Simulation summary

crystal; case; functional; remark; result
amorphous SiO2 with 4.1 OH per nm²; "reaction O-H* + Ti(NMe2)4 → O-Ti(NMe2)3* + HNMe2 (Ti(NMe2)4 = tetrakis(dimethylamido)titanium) at a full inhibitor layer of acetic acid (bound by AcOH + OH* → C2H3O2* + H2O; 3.4 per nm²), 1.45 nm² cell, gas at 10 Pa"; transition-state theory on r²SCAN+rVV10; "not checked against measurements; from a constrained structure, not a true saddle; one patch of a glass that a learned potential made; the slab has a lower form; with estimated vibrations"; "common logarithm of the net per-site reaction rate in s⁻¹ at 150 °C, competition from other reactions ignored -7.7; common logarithm of the net per-site reaction rate in s⁻¹ at 250 °C, competition from other reactions ignored -7.2; common logarithm of the net per-site reaction rate in s⁻¹ at 350 °C, competition from other reactions ignored -6.9"
clean Ru(0001); "reaction Ru(tmm)(CO)3 → Ru(tmm)(CO)3* (between the inhibitors; Ru(tmm)(CO)3 = tricarbonyl(trimethylenemethane)ruthenium) at a full inhibitor layer of pivalic acid (bound by tBuCOOH → C5H9O2* + ½ H2; 3.8 per nm²), less one molecule per cell,, 1.57 nm² cell, gas at 10 Pa"; transition-state theory on optB88-vdW//r²SCAN+rVV10; "not checked against measurements; from a constrained structure, not a true saddle; the inhibitors move aside, over an unknown barrier; the top may be a constrained point on the way into the layer; with estimated vibrations"; "common logarithm of the net per-site reaction rate in s⁻¹ at 150 °C, competition from other reactions ignored -2.8; common logarithm of the net per-site reaction rate in s⁻¹ at 250 °C, competition from other reactions ignored -2.6; common logarithm of the net per-site reaction rate in s⁻¹ at 350 °C, competition from other reactions ignored -2.4"
amorphous Si₃N₄, surface groups: 4.3 NH₂/nm² + 4.3 NH/nm²; reaction B2H6 → B2H6* (in which its B-H bond parts), 1.16 nm² cell, gas at 10 Pa; transition-state theory on HSE06-D3(BJ)//r²SCAN+rVV10; "r2SCAN+rVV10 missed its lab check on sticking probabilities; its edge-sharing tetrahedra may be unusually reactive; one patch of a glass that a learned potential made; other bonds change too; the product can fall back, so it assumes a further step that takes 1 s; the slab has a lower form"; "common logarithm of the net per-site reaction rate in s⁻¹ at 150 °C, competition from other reactions ignored -0.7; common logarithm of the net per-site reaction rate in s⁻¹ at 250 °C, competition from other reactions ignored -2.9; common logarithm of the net per-site reaction rate in s⁻¹ at 350 °C, competition from other reactions ignored -4.3; common logarithm of the net per-site reaction rate in s⁻¹ at 450 °C, competition from other reactions ignored -5.3"